Calculated properties

Task: estimate the r2SCAN+rVV10 result for orthorhombic YGe3 (010) grown on cubic GaSb (100).
Answer: shortest film–substrate distance 2.71 Å